Crystal, Symmetry, Case, Method, Magnetic moment per atom [μB/atom]
Dy-Pt-Ga compound DyPtGa, Pnma, "(001) face, film 3.8 angstroms in thickness", DFT (PBEsol), 1.54